First-principles data

- surface step SiIN(C(CH3)(NCH(CH3)2))(CH(CH3)2)* → SiI* + iPr-amd* on Ni/Si-terminated NiSi (010) (cell setting b < a < c), iPr-amd: N,N'-diisopropylacetamidinate: RPBE//rev-vdW-DF2 (remark: the surface itself rearranges; may include a sideways shift of the top layer, which this method favours; only an estimate, as no saddle converged) transition-state energy relative to the adsorbed reactant 0.17 eV